20 µm of 3C-C, doped to 2e15 cm⁻³
functional: Golden-rule ionisation rates on PBE orbitals with energies corrected to HSE06
holes' ionisation threshold: 7.74 eV

BaPtAl (space group P4/nmm)
functional: r²SCAN+rVV10
energy above competing phases: -6 meV/atom

GaP incorporating 20% GaAs and 10^16.5 mercury atoms per cm³, grown at 725 °C with anion share 0 under a hydrogen pressure of 10^−1.5 bar and subsequently heat-treated at 375 °C
functional: VASP (PBEsol with hybrid band edges)
log10 of the holes per cm³: 16.46
log10 of the compensating charge per cm³: 12.15
supersaturation: 0.338 eV

rock-salt BaO
functional: DFT (r2SCAN)
bulk modulus: 76 GPa
lab value: bulk modulus = 68.5 GPa

Pt<sub>2</sub>SnBi (space group P-6m2)
functional: DFT (PBEsol)
formation energy: -0.40 eV/atom

Ta7Mo2Sn (space group P4/nmm), (001) surface
functional: r²SCAN+rVV10
work function: 4.31 eV

HfCr<sub>2</sub>Ga<sub>4</sub> (space group I4/mmm)
functional: DFT (r2SCAN)
largest atomic moment: 2.97 μB
magnetisation: 0.00 T
size of the spin polarisation at Fermi level: 0.0 %
lead of parallel spins over the best other order: -207 meV per magnetic atom

δ′-LiAl<sub>3</sub>(111) (space group Pm-3m)
functional: r²SCAN+rVV10
work function: 4.03 eV

Pt<sub>2</sub>Be(100) (space group Fm-3m), alternative termination
functional: DFT (PBE)
surface energy: 1.70 J/m2

Hg2SeS3O14 (space group Pc), (010) surface
functional: HSE06, with the vacuum from r²SCAN+rVV10
ionisation energy by HSE06: 9.67 eV
electron affinity by HSE06: 5.65 eV

CsTi<sub>2</sub>S<sub>4</sub> (space group R-3m)
functional: DFT (PBE)
magnetic moment: 0.00 μB/atom

LiScHf<sub>2</sub>Ge<sub>2</sub> (space group P-4m2)
functional: DFT (PBE)
formation energy: -0.54 eV/atom

Rb<sub>2</sub>AgSbCl<sub>6</sub> (space group R-3)
functional: r²SCAN+rVV10
volume: 28.8 Å³/atom

La<sub>3</sub>Pt<sub>2</sub> (space group Pm-3m)
functional: r²SCAN+rVV10
formation energy: -0.23 eV/atom

Sr<sub>2</sub>Cu<sub>2</sub>O<sub>5</sub> (space group P4/mmm)
functional: DFT (r2SCAN)
density: 5.71 g/cm³
energy above competing phases: 106 meV/atom
cohesive energy: 4.56 eV/atom
states at Fermi level: 0.33 per eV per atom

LiBa<sub>2</sub>Si<sub>3</sub>(10-11) (space group P6/mmm)
functional: DFT (PBE)
surface energy: 0.67 J/m2

Eu2TeF2 (space group I4/mmm)
functional: a learned potential, on slabs that it relaxed and DFT didn't
mean surface energy of the equilibrium shape, from slabs that a learned potential relaxed and DFT didn't: 0.59 J/m²
share of the equilibrium shape on its main form of face, from slabs that a learned potential relaxed and DFT didn't: 69 %
flatness of the equilibrium shape, from slabs that a learned potential relaxed and DFT didn't: 1.15
elongation of the equilibrium shape, from slabs that a learned potential relaxed and DFT didn't: 1
sphericity of the equilibrium shape, from slabs that a learned potential relaxed and DFT didn't: 0.91

CeGd<sub>2</sub>O<sub>4</sub>Cl (space group I-4m2)
functional: DFT (r2SCAN)
density: 6.10 g/cm³
cohesive energy: 6.58 eV/atom
states at Fermi level: 0.245 per eV per atom

Al<sub>2</sub>O<sub>2</sub>Te (space group Cmmm)
functional: DFT (r2SCAN)
volume: 24.8 Å³/atom

10^17.9 cm⁻³ Si in AlGaN with 32% Al, grown at 1050 °C and Δμ(N) = −1.1 eV
functional: our DFT code (r²SCAN, Freysoldt)
log10 of the free electrons per cm³: 17.74
log10 of the cation vacancies per cm³, bound ones included: 7.532
supersaturation of the donor: -0.519 eV

LaTiGe (space group I4/mmm)
functional: r²SCAN+rVV10
volume: 23.6 Å³/atom

tetragonal PdBi<sub>2</sub>
functional: r²SCAN+rVV10
density: 11.79 g/cm³
energy above competing phases: 49 meV/atom
cohesive energy: 3.35 eV/atom
states at Fermi level: 0.42 per eV per atom
lab value: density = 11.87 g/cm³ (β, X-ray density)

LaBiOSeS (space group P4/nmm)
functional: r²SCAN+rVV10
formation energy: -1.94 eV/atom

InOCl (space group P4/nmm)
functional: hybrid DFT (HSE06)
computed least direct gap: 2.09 eV